Computed values

The etch step (*Si)SiCl3 + *Si-Cl → *Si-*Si + SiCl4(g), where the two that stay were already bonded before the step (SiCl4 leaving, with a neighbour's Cl; once the site has reacted with 2 HCl) on Si(111) terminated with one Cl per outermost Si atom (lateral cell area of 1.15 nm²) was studied in RPBE//r²SCAN+rVV10 (remark: r2SCAN+rVV10 missed its lab check on desorption; a better way to the gas may need less; includes the strain of a crowded layer), where its product desorption energy equals -0.39 eV.